Computed values

Y6CuZn5 in Immm, no. 71
functional: r2SCAN
states at the Fermi level: 0.82 per eV per atom

Ag5AuZn4 in C2/m, no. 12
functional: r2SCAN
states at the Fermi level: 0.25 per eV per atom

V3Rh4Zn in Pmma
functional: r2SCAN
states at the Fermi level: 0.52 per eV per atom

Ti3Ni2Ga4 in C2/m, no. 12
functional: r2SCAN
states at the Fermi level: 0.49 per eV per atom

Th2Ag in I4/mcm, no. 140
functional: r2SCAN
states at the Fermi level: 1.24 per eV per atom

Rh8SbTe2 in Immm, no. 71
functional: r2SCAN
states at the Fermi level: 0.86 per eV per atom

Ca2Rh5ZnAs2 in P4/mbm, no. 127
functional: r2SCAN
states at the Fermi level: 0.26 per eV per atom

Sr2CaGeO in P4/mmm, no. 123
functional: r2SCAN
states at the Fermi level: 0.009 per eV per atom

Ca2RhAl in R3m, no. 160
functional: r2SCAN+rVV10
states at the Fermi level: 0.61 per eV per atom

MnNi15Zn4 in P4/mmm, no. 123
functional: r2SCAN
states at the Fermi level: 0.65 per eV per atom

NiAu2Sn4 in R-3m, no. 166
functional: r2SCAN
states at the Fermi level: 0.45 per eV per atom

LaPTe in P21/m
functional: r2SCAN+rVV10
states at the Fermi level: 0.26 per eV per atom

La10In3Sb3 in P-62m, no. 189
functional: r2SCAN
states at the Fermi level: 0.61 per eV per atom

Nb14WRh in Cmmm, no. 65
functional: r2SCAN
states at the Fermi level: 0.95 per eV per atom

ZnIn5 in P-6m2, no. 187
functional: r2SCAN
states at the Fermi level: 0.43 per eV per atom

ordered Sc2ZnIn0.5Ga0.5 in R-3m, no. 166
functional: r2SCAN
states at the Fermi level: 0.68 per eV per atom

La7As5Te in Cmcm, no. 63
functional: r2SCAN+rVV10
states at the Fermi level: 0.50 per eV per atom

Mg14TiCu in Amm2, no. 38
functional: r2SCAN
states at the Fermi level: 0.41 per eV per atom

SrPdAgSn2 in I-4m2, no. 119
functional: r2SCAN
states at the Fermi level: 0.44 per eV per atom

ZrTi2Ga4 in I4/mmm, no. 139
functional: r2SCAN
states at the Fermi level: 0.62 per eV per atom

Y6InP2Se3 in C2/m, no. 12
functional: r2SCAN
states at the Fermi level: 0.30 per eV per atom

Y2InSn2 in P4/mbm, no. 127
functional: r2SCAN
states at the Fermi level: 0.49 per eV per atom

BaAgGa2Al in I-4m2, no. 119
functional: r2SCAN
states at the Fermi level: 0.37 per eV per atom

RbCuZrTe2S in Cmcm, no. 63
functional: r2SCAN+rVV10
states at the Fermi level: 0.026 per eV per atom